Computed values

DFT (PBEsol) gives TiAlO₃ in R3̄, #148 a density of states within about 0.2 eV of the Fermi energy of 0.390 states/eV per atom, a spin polarisation near the Fermi level of 97.50 % and a max. atomic spin moment ms of 0.828 μ_B.
SevenNet-0+D3(BJ) (machine-learned potential) predicts that Sr₂NbN₃ in C2/c, #15 (+2% equibiaxial strain in (001)) has a volume of 18 Å³ per atom.
rVV10 gives Mn₂FePd₉ in P3̄m1, #164 a magnetic moment of 1.1 Bohr magnetons per atom.
DFT (PBEsol) predicts that NaMgBiI₆ in P312, #149 (remark: doubtful) has a directionally averaged hole effective mass (harmonic mean) of 1.179 m_0.
AM05 gives BaReF₆ in R3̄m, #166 a magnetic moment of 0.4 Bohr magnetons per atom.
r2SCAN meta-GGA gives La₂CoAlO₆ in R3̄, #148 a ΔHf of -3.1 eV atom⁻¹.
DFT (PBEsol) gives ordered In₀.₆Al₀.₄As₀.₂Sb₀.₈ in Imm2, #44 a ΔHf of -0.1 eV atom⁻¹.
GFN1-xTB (tight binding) gives ordered Ge₀.₈₇₅Si₀.₁₂₅C in R3m, #160 a density of states within about 0.4 eV of the Fermi energy of 0.191 states/eV per atom.